Calculated properties

WMoN2 (space group Pmc21) by optB86b-vdW → DOS near EF (about ±0.2 eV) 0.418 states/eV per atom
B4NPAs2 (space group P-42m) by r²SCAN → calculated minimum direct energy gap 0.659 eV
MnNBr (space group P-6m2), lattice parameters set to ReNBr values by HSE → largest single-site spin moment (m_max) 4.242 μ_B
SnSiO4 (space group P21) by GGA-PBE → mean bond length between the Sn site and its 4 nearest neighbours 1.976 Å
thortveitite-type Y2Si2O7, biaxial ε∥ = +1.5%, (001) plane by GGA-PBEsol → E_strain 3.586 meV per atom, average in-plane stress (tensile positive) 2.986 GPa
Zr2NbN3 (space group P-6m2) by LAK → calculated band gap Eg 0.0 eV
HfPtTe4 (space group P2/m) by r²SCAN+rVV10 → DOS near EF (about ±0.2 eV) 0.291 states/eV per atom
HfSi (space group Pnma), lattice parameters set to TiSi values by WC → DOS near EF (about ±0.4 eV) 0.224 states/eV per atom